Formula & Space group & System & Functional & Transition level (+/−) above E$_{v}$ [eV] & Transition level (+/−) below E$_{c}$ [eV] \\
\hline
GaAl$_{3}$O$_{6}$ & P-1 & interstitial hydrogen atom & DD-RSH-CAM & 5.74 & 2.06 \\